compound, case, method, remark, thermodynamic charge-state transition energy (+2/+1) measured from the valence band top of amorphous In₂O₃ [eV], thermodynamic charge-state transition energy (+1/-1) measured from the valence band top of amorphous In₂O₃ [eV]
Zn-on-In substitutional defect near the amorphous HfO₂/amorphous In₂O₃ heterointerface, at a depth of 3.1 Å in amorphous In₂O₃ from interface 1, HSE, one site in one model; the glass itself may hold the carrier; includes a wider rearrangement of the stack; involves a charge at which the stack's own anions bond to each other; this method missed its lab check, 0.58, 1.46